According to DFT (LDA), LiMnAsO [Pmma] has a calculated energy gap of 0.00 eV.
At the HSEsol level, Sr2AuO2I [R-3m] shows a calculated energy gap of 3.44 eV.
According to DFT (LDA), Sr2HfZrSb4 [P2/m] has a calculated energy gap of 0.00 eV.
According to hybrid DFT (HSE06), ordered Sn0.5Si0.375Ge0.125 [P3m1] (-1.5% (0001) biaxial strain) has a calculated energy gap of 0.77 eV.
At the hybrid DFT (HSE06) level, Sr2Pt3AuGa4 [P-4m2] shows a calculated energy gap of 0.00 eV.
According to DFT (LDA), MgGa2SnN4 [Pmm2] has a calculated energy gap of 0.51 eV.
According to DFT (r2SCAN), TaRhCu2 [Pmmn] (on the lattice of TaNiCu2) has a calculated energy gap of 0.00 eV.
At the MS-PBEl level, hexagonal Fe3Ge shows a calculated energy gap of 0.00 eV.
According to HSE06+D3, BSeS [P-1] has a calculated energy gap of 2.84 eV.
According to r2SCAN+SOC, Ba4Ir4Ga2SiGe [I4mm] (cell parameters taken from Ca4Ir4Ga2SiGe) has a calculated energy gap of 0.00 eV.
At the evGW0@r2SCAN level, Ca4N2HCl [R-3m] shows a calculated energy gap of 3.56 eV.
According to mBEEF, Na5CuN2 [I4/mmm] (under uniaxial strain of +0.5% in the [001] direction) has a calculated energy gap of 0.00 eV.